{"formula": "skutterudite iridium triarsenide(110) slab", "case": "a half-occupied layer of As termination above 2 As", "xc": "r²SCAN", "work function [eV]": 4.88}
{"formula": "Cd2GeSiP4", "sg": "I-4", "case": "point defect V(P)", "xc": "r2SCAN with HSE06 band edges", "unpaired electrons (charge +1)": 0.00, "unpaired electrons (charge 0)": 1, "unpaired electrons (charge -1)": 0.00, "unpaired electrons (charge -2)": 1}
{"formula": "A-lanthanum(III) oxide", "case": "H(i)–H(i) pair", "xc": "HSE06", "net spin moment (charge +2) [μB]": 0, "net spin moment (charge 0) [μB]": 0, "net spin moment (charge -2) [μB]": 0}
{"formula": "zirconium oxide (ZrO2)", "sg": "P4_2/nmc", "case": "point defect N(O), at the defect's most favorable μ limit", "xc": "r2SCAN with HSE06 band edges", "remark": "further charges may be stable", "formation energy with Fermi level at valence band top (charge +3) [eV]": -4.31, "formation energy with Fermi level at valence band top (charge +1) [eV]": -0.40, "formation energy with Fermi level at valence band top (charge 0) [eV]": 2.61, "formation energy with Fermi level at valence band top (charge -1) [eV]": 4.24}
{"formula": "Ca(N3)2", "sg": "Fddd", "case": "(010) surface, ending in 2 N over CaN2, from the bulk band edges", "xc": "HSE06", "electron affinity [eV]": 2.14}
{"formula": "ordered CdSe0.75S0.25", "sg": "Pmn2_1", "case": "point defect S(i)", "xc": "r2SCAN+rVV10 with HSE06 band edges", "zero phonon line (electron capture at charge +1) [eV]": 1.33, "relaxation energy (electron capture at charge +1) [eV]": 0.33, "mean phonon energy (electron capture at charge +1) [meV]": 20, "lower bound on the Huang Rhys factor (electron capture at charge +1)": 16.6, "classical barrier to nonradiative capture (electron capture at charge +1) [eV]": 0.76, "emission peak if radiative (electron capture at charge +1) [eV]": 1.00}
{"formula": "Ta9VO25", "sg": "I-4", "case": "(100) surface, ending in half a plane of O over TaO2", "xc": "r²SCAN", "surface energy [J/m²]": 1.24}
{"formula": "intermetallic Ti3W(012) slab", "sg": "P2_1/m", "case": "Ti3W termination above Ti3W", "xc": "r²SCAN", "outer atoms move out from slab middle (W) [Å]": -0.13}
{"formula": "4H-carborundum", "case": "F(i)–C(i) pair", "xc": "HSE06", "binding energy (positive if they attract) (C_i(0) + F_i(-1) → C_i–F_i(-1)) [eV]": 0.59, "binding energy (positive if they attract) (C_i(-1) + F_i(-1) → C_i–F_i(-2)) [eV]": 0.47, "binding energy (positive if they attract) (C_i(-2) + F_i(-1) → C_i–F_i(-3)) [eV]": 0.12}
{"formula": "europium copper arsenide EuCuAs", "sg": "P6_3/mmc", "case": "(10-11) slab, Eu termination above Cu", "xc": "r²SCAN", "work function [eV]": 2.55}
{"formula": "LaSbO4", "sg": "P21/c", "case": "(100) surface, ending in O over La", "xc": "r²SCAN", "outer atoms move out from slab middle (O) [Å]": -0.05}
{"formula": "barium indium phosphide Ba3In2P4", "sg": "C2/c", "case": "point defect K(Ba), 8f (0.12, 0.37, 0.54)", "xc": "r2SCAN+rVV10 with HSE06 band edges", "transition level above valence band (0/-1) [eV]": 0.02, "transition level below conduction band (0/-1) [eV]": 1.80}